DFT results

According to r2SCAN ΔSCF, an O atom (neighbours Ga at 1.88 Å (which has 4 O), In at 2.12 Å (5 O), In at 2.18 Å (5 O); 2.89 Å from the defect) at an O vacancy (charge +2; the missing O was bonded to 3 In; nearest metals In at 2.3 Å, In at 2.4 Å, In at 3.0 Å, Ga at 3.5 Å and In at 3.6 Å) in low-density a-InGaZnO4 (ρ = 5.53 g/cm³) (remark: not checked against measurements; a learned potential made the glass; includes a lasting rearrangement of the glass; without the cell's charged background, about 0.2 eV higher per unit of positive charge) has a core-level O 1s binding-energy shift (relative to its element's mean in the defect-free film) of -0.16 eV.
According to r2SCAN ΔSCF, an O atom (bonded to 3 Hf at 2.09 to 2.15 Å; 1.9 Å from the defect's centre; 4.3 Å into the amorphous HfO2 from the electrode's outer plane) at an O vacancy (3.8 Å into the amorphous HfO2 from the electrode's outer plane) in a stack of amorphous HfO2 capacitor with TaN(001) electrodes and 4.8 excess O atoms per nm² (remark: atoms' shifts narrowly missed their lab check; one small model of the interface; the stack has a lower, rebuilt form) has a core-level O 1s binding-energy shift (relative to the same atom without the defect) of 0.47 eV.
According to HSE06 ΔSCF, an O atom (bonded to 1 H at 0.99 Å and 3 Hf at 2.13 to 2.67 Å; bonded to the added H; 2.6 Å into the amorphous HfO2 from the interface) at interstitial H (charge +1; 1.7 Å into the amorphous HfO2 from the interface) in a stack of amorphous HfO2/amorphous InGaZnO4 heterostructure (remark: atoms' shifts narrowly missed their lab check; one small model of the interface; the band offset between the layers probably has the wrong sign) has a core-level O 1s binding-energy shift (relative to the mean line inside the amorphous InGaZnO4 without the defect) of 0.96 eV.
According to PBEsol ΔSCF on r2SCAN+rVV10 geometries, an O atom (in OH; bonded to H, and to Ta of the surface; donating an H bond to O; one of 2 alike) of reacted H2O2 (split into 2 × OH (on Ta)) on distorted cubic TaN(100) without adsorbates (surface concentration Γ = 0.65 nm⁻²) (remark: not checked against measurements; the thin slab distorts; the surface is metastable, as it has a lower form; the slab is probably too thin, so it may be 0.4 eV off; other products may be lower) has a core-level O 1s binding-energy shift (relative to O bonded to H and O in gaseous H2O2, after adding the adsorbate-free surface's work function) of -6.50 eV.
According to r2SCAN ΔSCF on HSE06 geometries, an O atom (bonded to 3 Si at 1.74 to 1.80 Å; 0.1 Å from the defect's centre; 3.0 Å into the amorphous Si4O5N2 from the interface) at an N vacancy (charge +1; 3.0 Å into the amorphous Si4O5N2 from the interface) in a stack of Si4O5N2/Si(001) (remark: atoms' shifts narrowly missed their lab check; one small model of the interface; atoms move off their sites) has a core-level O 1s binding-energy shift (relative to the same atom without the defect) of 3.05 eV.
According to HSE06 ΔSCF on r2SCAN+rVV10 geometries, an O atom (in CH3O3S; bonded to S; accepting an H bond from O; one of 2 alike) of reacted MeSO3H (split into CH3O3S (on Al) and H (on O)) on Al2O3 (amorphous, 7.2 surface OH per nm²) (surface concentration Γ = 0.90 nm⁻²) (remark: not checked against measurements; one small patch, and a learned potential made the glass; the surface is metastable, as it has a lower form; other products may be lower) has a core-level O 1s binding-energy shift (relative to O bonded to S in gaseous MeSO3H) of -1.01 eV.
At the PBEsol ΔSCF on r2SCAN+rVV10 geometries level, an O atom (in C2H4O; bonded to C, and to Si of the surface) of reacted MeCHO (inserted into a surface Si-N bond) on amorphous Si3N4 with 4.3 NH2 and 4.3 NH per nm² (coverage 0.86 per nm²) (remark: not checked against measurements; one small patch, and a learned potential made the glass; the surface is metastable, as it has a lower form; other products may be lower) shows a core-level O 1s binding-energy shift (relative to O bonded to C in gaseous MeCHO) of -3.12 eV.
According to PBEsol ΔSCF on r2SCAN+rVV10 geometries, an O atom (in OH; bonded to H, and to 3 Ta of the surface) of reacted acetic acid (split into C2H3O (on Ta) and OH (on Ta)) on clean Ta(110) (surface concentration Γ = 0.81 nm⁻²) (remark: not checked against measurements; other products may be lower) has a core-level O 1s binding-energy shift (relative to O bonded to H and C in gaseous AcOH, after adding the adsorbate-free surface's work function) of -2.43 eV.